Relaxed structures from a DFT study of randomly placed Si atoms on Al sites in CuAl2 (I4/mcm); 6.2 per 100 lattice sites, or 9% of the Al sites

They can include metastable forms, forms that only their symmetry keeps from distorting, and reference structures, such as a clean host or a free molecule. Many lattices were held, and may come from another functional. Learned potentials proposed many of the starting structures, and made any amorphous part.

A periodic cell (127 Al, 70 Cu and 13 Si atoms), relaxed in PBEsol with the lattice free:
210
Lattice="-11.9374 -5.9743 4.8251 -5.9666 11.95 -4.8182 -2.9817 -8.9704 -12.0676" pbc="T T T"
Cu -8.945 2.945 -15.675
Al -8.091 -0.884 -14.469
Si -9.894 0.947 -14.484
Cu -8.957 -3.003 -13.271
Cu -11.889 0.015 -13.291
Cu -8.938 2.934 -13.277
Al -3.938 -6.946 -12.067
Al -8.102 -5.128 -12.067
Al -16.93 -3.963 -12.061
Al -5.049 -3.959 -12.065
Al -10.998 -3.91 -12.079
Al -18.832 -2.058 -12.06
Al -12.88 -2.003 -12.086
Al -6.962 -2.045 -12.068
Al -15.847 -0.957 -12.068
Al -13.958 0.964 -12.091
Al -10.962 2.017 -12.084
Al -13.947 -5.04 -12.047
Al -9.905 -0.987 -12.023
Al -7.983 0.922 -12.019
Cu -8.994 -8.931 -10.892
Cu -11.911 -5.956 -10.859
Cu -5.992 -5.989 -10.866
Cu -14.865 -3.013 -10.852
Cu -11.928 -0.015 -10.865
Cu -5.929 -0.017 -10.851
Cu -8.932 2.97 -10.852
Cu -17.918 -5.996 -10.845
Cu -8.974 -3.026 -10.845
Al -9.908 -10.999 -9.677
Al -12.897 -9.918 -9.666
Al -6.941 -9.891 -9.668
Al -10.992 -7.975 -9.676
Al -13.971 -6.95 -9.682
Al -15.879 -5.042 -9.67
Al -3.942 -5.022 -9.665
Al -18.8 -3.93 -9.652
Si -12.872 -3.939 -9.654
Al -6.921 -3.942 -9.669
Al -5.008 -2.029 -9.662
Al -19.94 -0.963 -9.654
Al -13.981 -0.923 -9.654
Al -15.875 0.974 -9.65
Al -12.886 2.035 -9.704
Al -10.962 3.945 -9.679
Al -16.962 -8.017 -9.613
Al -5.016 -8.001 -9.647
Al -7.985 -6.942 -9.634
Al -9.877 -5.037 -9.602
Al -11.066 -2.106 -9.64
Al -16.901 -2.038 -9.65
Al -7.995 -0.966 -9.646
Al -9.906 0.949 -9.639
Al -6.912 2.035 -9.624
Al -7.993 5.017 -9.649
Cu -8.968 -8.951 -8.462
Cu -11.981 -5.918 -8.453
Cu -11.925 -11.948 -8.449
Cu -14.93 -8.935 -8.428
Cu -17.9 -5.994 -8.428
Cu -5.962 -5.964 -8.442
Cu -14.852 -3.035 -8.45
Cu -8.947 -2.979 -8.435
Cu -17.895 0 -8.445
Cu -5.972 -0.012 -8.426
Cu -11.934 0.05 -8.446
Cu -14.873 2.998 -8.434
Cu -9.005 2.977 -8.417
Cu -5.936 5.961 -8.448
Al -9.917 -6.898 -7.252
Al -3.919 -6.942 -7.257
Al -9.919 -0.964 -7.261
Al -5.002 2.044 -7.251
Si -11.077 2.102 -7.31
Si -12.836 3.878 -7.288
Al -13.976 -11.001 -7.237
Al -10.99 -9.908 -7.245
Al -12.872 -7.995 -7.241
Al -6.91 -8.021 -7.246
Si -15.879 -6.94 -7.237
Al -14.053 -5.114 -7.24
Al -7.996 -5.011 -7.227
Al -2.028 -5.033 -7.246
Al -16.928 -3.928 -7.233
Al -10.973 -3.91 -7.219
Al -5.025 -3.93 -7.233
Al -18.843 -2.044 -7.237
Al -12.876 -1.983 -7.238
Al -6.942 -2.02 -7.198
Al -15.877 -1.011 -7.24
Al -3.93 -0.933 -7.233
Al -14.007 0.909 -7.217
Al -7.995 0.965 -7.229
Al -16.939 2.059 -7.236
Al -6.946 3.927 -7.24
Al -9.853 5.048 -7.193
Al -7.972 6.942 -7.244
Cu -11.929 -11.958 -6.038
Cu -14.936 -8.94 -6.043
Cu -8.959 -8.944 -6.045
Cu -5.954 -5.99 -6.034
Cu -11.962 -5.917 -6.032
Cu -14.858 -3.036 -6.027
Cu -8.954 -2.96 -6.002
Cu -2.972 -2.996 -6.043
Cu -17.892 0 -6.035
Cu -6.022 0.022 -6.003
Cu -11.897 0.083 -6.032
Cu -9.054 2.936 -6.015
Cu -14.826 2.997 -6.039
Cu -11.921 5.876 -6.025
Cu -5.939 5.935 -6.043
Cu -8.979 8.98 -6.035
Al -13.971 -0.916 -4.851
Al -15.873 0.972 -4.851
Al -6.915 7.995 -4.858
Al -12.869 -9.895 -4.835
Al -10.976 -7.973 -4.822
Al -13.97 -6.932 -4.803
Al -7.967 -6.949 -4.807
Al -15.877 -5.023 -4.785
Al -9.851 -5.03 -4.821
Al -3.939 -5.028 -4.81
Al -6.904 -3.982 -4.825
Si -12.875 -3.921 -4.822
Al -11.075 -2.091 -4.817
Al -5.017 -2.051 -4.85
Al -16.912 -2.039 -4.81
Si -8.005 -1 -4.809
Al -2.035 -0.974 -4.832
Al -9.819 0.809 -4.809
Al -3.95 0.912 -4.83
Al -18.839 2.043 -4.827
Al -12.777 2.115 -4.77
Si -6.94 2.054 -4.827
Al -16.921 3.948 -4.832
Al -5.093 3.852 -4.844
Al -13.953 5.008 -4.823
Al -8.002 5.04 -4.837
Al -9.903 6.953 -4.842
Si -10.952 3.927 -4.722
Cu -14.918 -8.963 -3.625
Cu -5.958 -6.017 -3.592
Cu -11.937 -5.913 -3.628
Cu -14.868 -2.965 -3.62
Cu -3.012 -2.997 -3.62
Cu -8.916 -2.936 -3.61
Cu -11.945 0.018 -3.615
Cu -6.061 -0.02 -3.626
Cu -14.875 2.957 -3.613
Cu -8.929 2.952 -3.634
Cu -2.985 2.958 -3.634
Cu -11.903 5.941 -3.617
Cu -5.97 5.973 -3.62
Cu -8.915 8.977 -3.61
Al -12.878 -7.983 -2.415
Al -9.922 -6.915 -2.412
Al -13.951 -4.989 -2.41
Al -8.009 -5.035 -2.407
Al -10.937 -3.927 -2.42
Al -5.114 -3.875 -2.407
Al -12.863 -2.042 -2.41
Si -6.939 -2.036 -2.415
Al -0.97 -2.025 -2.426
Al -9.956 -0.951 -2.362
Al -15.763 -0.86 -2.403
Al -3.928 -0.923 -2.432
Si -13.942 0.963 -2.427
Al -8.019 0.978 -2.369
Al -2.01 0.967 -2.442
Al -16.97 2.05 -2.427
Al -10.939 2.007 -2.388
Al -5.026 2.014 -2.427
Al -12.858 3.938 -2.374
Al -6.92 3.948 -2.426
Al -15.849 5.012 -2.416
Al -9.895 4.985 -2.421
Al -3.96 4.995 -2.411
Al -13.951 6.919 -2.395
Al -8.016 6.9 -2.419
Al -10.976 8.017 -2.428
Cu -11.943 -5.927 -1.197
Cu -14.917 -2.978 -1.202
Cu -8.935 -2.983 -1.205
Cu -11.995 -0.007 -1.188
Cu -5.994 -0.02 -1.225
Cu -14.901 2.944 -1.209
Cu -8.922 2.987 -1.186
Cu -3.015 2.963 -1.203
Cu -11.906 5.974 -1.196
Al -9.869 -5.04 0.001
Al -6.907 -3.98 0.019
Si -12.912 -3.945 -0.006
Al -11.086 -2.127 0.018
Al -5.026 -2.033 0.019
Al -8.031 -0.971 -0.03
Al -2.005 -0.974 0.02
Al -14.022 -0.936 0.041
Al -9.94 0.941 0.012
Al -3.918 0.909 -0.005
Al -15.913 0.967 0.04
Al -12.9 2.022 0.003
Si -6.943 2.02 -0.015
Al -16.934 3.927 -0.022
Cu -11.934 -5.954 1.196
Cu -8.968 -2.998 1.202
Cu -11.968 -0.033 1.22
Al -10.979 -3.931 2.444
Al -12.911 -2.033 2.457
Cu -11.927 -5.982 3.613

A periodic cell (127 Al, 70 Cu and 13 Si atoms), relaxed in PBEsol with the lattice free:
210
Lattice="-2.95 -3.0195 -12.1553 -2.9515 -14.8892 2.3798 -14.854 3.0099 2.4589" pbc="T T T"
Cu -5.958 -6.007 -10.941
Cu -8.929 -3.039 -10.926
Cu -2.955 -3.006 -10.943
Al -6.879 -15.918 -9.812
Al -4.962 -8.045 -9.751
Al -7.895 -12.931 -9.731
Al -9.774 -11.011 -9.728
Al -6.868 -9.957 -9.744
Al -11.039 -8.114 -9.725
Si -7.933 -6.969 -9.722
Al -9.744 -5.165 -9.714
Al -3.914 -5.043 -9.727
Al -12.709 -3.864 -9.736
Al -6.877 -3.947 -9.731
Si -10.892 -2.059 -9.705
Al -4.98 -2.072 -9.705
Al -13.918 -0.945 -9.709
Cu -8.835 -14.903 -8.524
Cu -5.884 -11.984 -8.534
Cu -11.844 -11.89 -8.538
Cu -14.825 -8.968 -8.512
Cu -8.912 -8.923 -8.533
Cu -17.807 -5.994 -8.507
Cu -11.853 -5.985 -8.529
Cu -5.972 -5.997 -8.537
Cu -14.826 -2.979 -8.512
Cu -8.918 -3.023 -8.517
Cu -2.959 -2.992 -8.522
Al -10.871 -15.864 -7.326
Al -5.041 -15.778 -7.342
Si -6.857 -13.951 -7.321
Al -18.763 -13.917 -7.307
Al -12.772 -13.945 -7.328
Al -15.736 -12.904 -7.32
Al -9.823 -12.861 -7.32
Al -19.83 -11.004 -7.331
Al -13.843 -10.963 -7.324
Al -7.924 -10.952 -7.322
Si -16.819 -9.926 -7.327
Al -10.908 -9.879 -7.275
Al -4.959 -9.925 -7.333
Al -18.638 -8.099 -7.292
Al -6.882 -8.004 -7.342
Al -15.759 -6.884 -7.341
Al -9.886 -6.938 -7.273
Al -3.92 -6.947 -7.35
Al -13.852 -4.972 -7.341
Al -7.956 -5.025 -7.266
Al -16.854 -3.952 -7.276
Al -10.915 -3.979 -7.281
Al -4.964 -3.969 -7.299
Al -12.827 -2.049 -7.259
Al -6.882 -2.047 -7.29
Al -15.787 -0.955 -7.283
Al -9.843 -0.991 -7.315
Al -12.841 -7.965 -7.243
Cu -14.799 -14.951 -6.122
Cu -8.828 -14.905 -6.106
Cu -5.911 -11.962 -6.116
Cu -17.783 -11.887 -6.107
Cu -11.837 -11.928 -6.102
Cu -14.856 -8.921 -6.091
Cu -8.877 -8.942 -6.091
Cu -17.778 -5.985 -6.079
Cu -5.907 -5.984 -6.098
Cu -14.856 -3.013 -6.057
Cu -8.9 -2.987 -6.07
Cu -2.928 -3.026 -6.064
Cu -11.86 -0.015 -6.07
Cu -11.922 -5.975 -6.05
Al -6.831 -15.875 -4.866
Al -10.892 -13.963 -4.902
Al -4.92 -13.959 -4.861
Al -16.833 -13.939 -4.905
Al -13.872 -12.886 -4.905
Al -7.914 -12.894 -4.917
Al -9.811 -10.975 -4.875
Al -3.88 -10.969 -4.881
Al -15.776 -10.946 -4.911
Al -12.794 -9.908 -4.894
Al -6.872 -9.926 -4.888
Al -4.997 -7.999 -4.865
Al -7.934 -6.914 -4.9
Al -3.832 -5.091 -4.888
Al -9.866 -5.019 -4.879
Al -6.867 -3.944 -4.882
Al -16.865 -2.006 -4.859
Al -10.911 -2.016 -4.852
Al -13.91 -0.965 -4.876
Al -15.804 0.975 -4.884
Al -18.716 -9.874 -4.841
Al -16.858 -7.967 -4.83
Al -10.889 -7.989 -4.834
Si -13.881 -6.917 -4.848
Al -15.703 -5.09 -4.843
Al -12.823 -3.908 -4.835
Al -4.945 -2.046 -4.848
Al -7.934 -0.981 -4.816
Cu -8.881 -14.917 -3.674
Cu -17.79 -11.904 -3.675
Cu -11.843 -11.936 -3.679
Cu -5.908 -11.922 -3.679
Cu -14.812 -8.915 -3.675
Cu -8.869 -8.924 -3.652
Cu -2.957 -8.871 -3.676
Cu -5.918 -5.933 -3.657
Cu -11.869 -5.956 -3.632
Cu -17.783 -5.916 -3.643
Cu -14.888 -2.989 -3.627
Cu -8.876 -3.016 -3.639
Cu -2.944 -3.01 -3.63
Cu -11.922 0.025 -3.634
Al -4.964 -15.857 -2.504
Al -6.865 -13.941 -2.488
Al -15.767 -12.875 -2.493
Al -9.831 -12.883 -2.451
Al -3.902 -12.88 -2.451
Al -13.86 -10.954 -2.482
Al -10.911 -9.877 -2.463
Al -4.965 -9.901 -2.464
Al -12.818 -7.967 -2.468
Si -7.947 -5.017 -2.454
Si -16.877 -3.929 -2.49
Al -5.097 -3.822 -2.462
Al -12.807 -13.946 -2.435
Al -7.938 -10.956 -2.439
Al -16.826 -9.896 -2.425
Al -6.843 -7.987 -2.437
Al -15.783 -6.913 -2.4
Al -9.764 -6.819 -2.436
Al -3.834 -6.792 -2.427
Al -13.89 -4.991 -2.381
Si -2.016 -4.963 -2.4
Al -10.961 -3.899 -2.435
Al -12.864 -2.025 -2.414
Si -6.93 -1.993 -2.43
Al -0.919 -2.044 -2.403
Si -3.89 -0.963 -2.431
Al -9.886 -0.937 -2.435
Al -15.72 -0.845 -2.404
Si -13.904 0.947 -2.413
Cu -8.852 -14.934 -1.235
Cu -17.721 -11.931 -1.222
Cu -11.865 -11.902 -1.238
Cu -5.924 -11.94 -1.237
Cu -14.821 -8.951 -1.228
Cu -8.889 -8.898 -1.23
Cu -2.972 -8.894 -1.247
Cu -11.85 -5.945 -1.21
Cu -5.946 -5.914 -1.245
Cu -8.899 -2.995 -1.249
Cu -2.998 -2.973 -1.231
Cu -14.953 -2.927 -1.21
Cu -11.917 0.043 -1.229
Cu -5.908 -0.019 -1.225
Al -5.045 -14.029 -0.053
Al -7.939 -0.989 -0.054
Al -10.915 -13.926 -0.03
Al -7.976 -12.828 -0.033
Al -13.962 -12.745 -0.045
Al -3.897 -10.973 -0.04
Si -15.767 -10.91 -0.02
Al -9.854 -10.914 -0.021
Al -6.866 -9.876 -0.018
Al -12.757 -9.843 -0.018
Al -16.876 -7.928 -0.016
Al -10.875 -7.923 0.013
Al -4.968 -7.94 -0.031
Al -13.878 -6.908 -0.007
Al -7.942 -6.89 -0.012
Al -2.039 -6.909 0.025
Al -15.783 -4.995 -0.019
Al -9.872 -4.973 0.001
Al -3.975 -4.967 0.022
Al -0.987 -3.951 -0.027
Al -12.853 -3.897 0.003
Al -6.924 -3.946 -0.025
Al -10.913 -1.993 0.006
Al -4.989 -2.012 -0.024
Al -2.025 -0.959 0.019
Al -13.882 -0.941 0.032
Al -9.872 0.948 -0.049
Cu -17.774 -11.92 1.174
Cu -11.874 -11.899 1.189
Cu -5.941 -11.926 1.181
Cu -2.935 -8.956 1.193
Cu -14.839 -8.945 1.183
Cu -8.89 -8.896 1.22
Cu -11.869 -5.941 1.23
Cu -5.963 -5.922 1.224
Cu -14.905 -2.95 1.211
Cu -8.891 -2.967 1.217
Cu -11.85 0.024 1.224
Al -6.882 -13.923 2.43
Al -15.788 -12.857 2.404
Al -9.843 -12.886 2.418
Al -13.875 -10.952 2.441
Al -7.944 -10.945 2.422
Al -16.844 -9.885 2.37
Al -10.93 -9.889 2.426
Al -12.841 -7.97 2.444
Al -15.803 -6.9 2.384
Si -9.892 -6.913 2.42
Al -13.907 -4.976 2.403
Al -10.961 -3.87 2.431
Al -12.862 -1.985 2.429
Al -13.918 0.968 2.448
Cu -11.843 -11.963 3.624
Cu -17.812 -11.888 3.607
Cu -14.829 -8.9 3.628

A periodic cell (127 Al, 70 Cu and 13 Si atoms), relaxed in PBEsol with the lattice free:
210
Lattice="11.9777 -5.9774 -0.0008 -2.9747 -8.9249 12.0732 -2.9674 -8.9139 -12.0635" pbc="T T T"
Cu 8.976 -14.896 -10.879
Al 3.984 -12.854 -9.656
Al 6.984 -13.912 -9.621
Al 2.054 -10.973 -9.644
Al -0.963 -9.895 -9.647
Cu 3.026 -14.885 -8.434
Cu 8.991 -14.929 -8.446
Cu -0.003 -11.915 -8.435
Cu 6.005 -11.897 -8.427
Cu 2.998 -8.926 -8.443
Al 0.955 -9.881 -7.267
Al -0.955 -7.996 -7.268
Al 6.944 -15.804 -7.243
Al -0.887 -13.955 -7.225
Al 5.046 -13.917 -7.224
Al 2.046 -12.861 -7.219
Al 8.049 -12.867 -7.226
Al -2.116 -11.049 -7.227
Al 3.956 -10.959 -7.236
Al 6.95 -9.865 -7.228
Cu 6.008 -17.861 -6.039
Cu 3.027 -14.892 -6.003
Cu -0.005 -11.881 -6.017
Cu 6.012 -11.9 -6.013
Cu -2.962 -8.944 -6.023
Cu 2.962 -8.915 -6.024
Cu 0.025 -5.996 -6.018
Al 7.013 -19.863 -4.867
Al 6.96 -7.984 -4.853
Al 2.152 -16.983 -4.831
Al 8.021 -16.916 -4.819
Al -0.922 -15.811 -4.81
Al 5.08 -15.797 -4.787
Al 0.999 -13.916 -4.781
Al 7.009 -13.909 -4.78
Al 3.997 -12.856 -4.819
Al -2.015 -12.833 -4.809
Al 2.062 -10.98 -4.842
Al 8.037 -10.954 -4.818
Al 5.021 -9.869 -4.839
Al -0.856 -9.794 -4.821
Si 0.984 -7.978 -4.817
Al -2.038 -6.885 -4.839
Al 3.994 -6.901 -4.846
Al -0.95 -3.95 -4.801
Cu 5.945 -17.893 -3.624
Cu -2.998 -14.856 -3.608
Cu 3.029 -14.9 -3.594
Cu 0.01 -11.879 -3.593
Cu 6.036 -11.869 -3.586
Cu 8.979 -8.975 -3.591
Cu -2.93 -8.941 -3.604
Cu 2.989 -8.911 -3.616
Cu 0.054 -6.001 -3.612
Al 5.185 -19.995 -2.415
Al 2.185 -18.711 -2.38
Al -1.979 -16.916 -2.417
Si 3.999 -16.861 -2.365
Si -4.98 -15.83 -2.414
Al 0.966 -15.835 -2.412
Al 6.952 -15.832 -2.419
Al -0.947 -13.963 -2.404
Al 5.069 -13.916 -2.378
Si 2.049 -12.879 -2.445
Si 8.054 -12.913 -2.411
Al -3.851 -12.724 -2.414
Al 9.898 -11.083 -2.407
Al 3.867 -11.046 -2.436
Si -1.989 -10.93 -2.404
Al 0.994 -9.882 -2.361
Si 6.971 -9.864 -2.411
Al 5.14 -8.08 -2.43
Al -0.916 -8 -2.379
Al 11.001 -7.987 -2.371
Si 2.027 -6.943 -2.42
Al 8.034 -6.894 -2.439
Al 3.874 -5.13 -2.414
Al 0.936 -3.896 -2.418
Cu 3.073 -20.828 -1.207
Cu 0.059 -17.87 -1.197
Cu 5.999 -17.869 -1.225
Cu -3.013 -14.858 -1.215
Cu 8.991 -14.89 -1.211
Cu 3.009 -14.848 -1.206
Cu 0.059 -11.919 -1.205
Cu 6.021 -11.858 -1.21
Cu 8.976 -8.953 -1.196
Cu 3.023 -8.938 -1.218
Cu 0.039 -5.957 -1.216
Cu 5.998 -5.983 -1.215
Cu 3.013 -3.027 -1.219
Al 5.089 -21.747 0.037
Al 1.017 -19.888 -0.005
Al 6.99 -19.85 0.028
Al -2.006 -18.798 -0.002
Al 3.995 -18.813 0.028
Al -3.935 -16.896 -0.025
Al 2.066 -16.901 0.032
Al 8.031 -16.914 0.013
Al -0.952 -15.841 0
Al 5.055 -15.813 -0.022
Al 0.965 -13.961 -0.018
Al 6.974 -13.906 -0.022
Al -2.018 -12.834 0.019
Al 3.901 -12.749 0.02
Si 2.053 -10.931 0.037
Al 8.038 -10.948 0.031
Al -0.965 -9.874 -0.027
Al 5.043 -9.861 -0.008
Al 0.982 -7.973 -0.016
Al 6.948 -7.983 0.006
Al -2.016 -6.884 0.023
Al 4.003 -6.933 0.031
Si 9.951 -6.927 -0.007
Al 8.123 -5.107 -0.01
Al 2.073 -5.025 0.019
Al 5.046 -3.955 -0.015
Al -0.95 -3.942 -0.015
Al 0.978 -2.039 -0.016
Cu 3.03 -20.852 1.218
Cu 0.022 -17.854 1.217
Cu 6.01 -17.835 1.215
Cu -2.967 -14.881 1.209
Cu 8.998 -14.889 1.206
Cu 3.029 -14.848 1.2
Cu 0.055 -11.892 1.19
Cu 6.014 -11.865 1.21
Cu 3.013 -8.957 1.2
Cu 8.969 -8.924 1.214
Cu 0.027 -5.962 1.206
Cu 6.026 -5.975 1.214
Cu 3.01 -2.99 1.202
Al 5.067 -19.885 2.438
Al 2.066 -18.805 2.431
Al -2.02 -16.918 2.42
Al 3.972 -16.904 2.41
Al -5.009 -15.82 2.421
Al 0.983 -15.816 2.423
Al 6.961 -15.821 2.429
Al -0.931 -13.931 2.415
Al 5.062 -13.912 2.403
Al 2.047 -12.866 2.433
Al 8.071 -12.861 2.414
Al -3.92 -12.833 2.435
Al -2.007 -10.954 2.401
Al 3.943 -10.981 2.438
Al 9.995 -10.961 2.432
Al 0.983 -9.872 2.396
Si 6.973 -9.878 2.429
Al 5.129 -8.074 2.429
Al -0.928 -7.986 2.424
Al 11.002 -7.996 2.357
Al 2.061 -6.906 2.411
Al 8.047 -6.877 2.445
Al 3.973 -5.017 2.415
Al 0.96 -3.912 2.386
Cu 6.012 -17.856 3.636
Cu -2.964 -14.886 3.629
Cu 3.031 -14.882 3.616
Cu 0.022 -11.899 3.614
Cu 6.023 -11.877 3.607
Cu 8.987 -8.957 3.617
Cu -2.969 -8.931 3.623
Cu 3.013 -8.93 3.617
Cu 0.018 -5.927 3.629
Al 6.989 -19.904 4.837
Al 2.058 -16.905 4.828
Al 8.061 -16.943 4.843
Al -0.931 -15.825 4.847
Al 5.077 -15.815 4.83
Al 0.986 -13.933 4.828
Al 6.976 -13.923 4.821
Al -2.009 -12.854 4.83
Al 3.984 -12.84 4.825
Al 2.054 -10.954 4.826
Al 8.015 -10.966 4.814
Al -0.934 -9.871 4.826
Al 5.025 -9.876 4.832
Al 0.974 -7.977 4.829
Al 6.955 -7.978 4.837
Al -2.039 -6.895 4.829
Al 3.988 -6.931 4.831
Si -0.984 -3.944 4.828
Cu 3.041 -14.872 6.024
Cu 0.029 -11.887 6.034
Cu 6.01 -11.879 6.034
Cu -2.97 -8.93 6.041
Cu 3.009 -8.926 6.049
Cu 0.01 -5.933 6.024
Cu 6.026 -17.866 6.053
Al -0.91 -13.928 7.216
Al 5.065 -13.917 7.238
Al 8.06 -12.866 7.212
Si 6.956 -9.892 7.176
Al 6.968 -15.842 7.261
Al 2.048 -12.878 7.253
Al -2.016 -10.96 7.251
Al 3.952 -10.985 7.263
Al 0.969 -9.863 7.262
Al -0.947 -7.965 7.264
Cu 6.056 -11.84 8.439
Cu 3.013 -14.896 8.452
Cu 0.028 -11.936 8.454
Cu 3.055 -8.954 8.457
Cu -2.963 -8.905 8.461
Al 6.952 -13.929 9.615
Al 4.008 -12.869 9.666
Al 2.074 -10.989 9.659
Al -0.929 -9.899 9.663
Cu 8.975 -14.874 10.857
